At the r²SCAN level, As2BrCa4H [R-3m, #166] (ordered, space group R-3m, 20% unlike pairs) (remark: doubtful: the cell's symmetry or starting geometry may have kept it from a lower structure) shows an enthalpy of formation of -1.1 eV per atom.